Formula  System  Theory  Remark  Minimum segregation energy over all sites, relative to a substitutional site in bulk Mo (negative if bound) [eV]
Ru at the Σ13 (431)[-111] symmetric tilt grain boundary in bcc Mo  one solute atom per 1.01 nm²  r2SCAN meta-GGA  this method missed its lab check  -0.90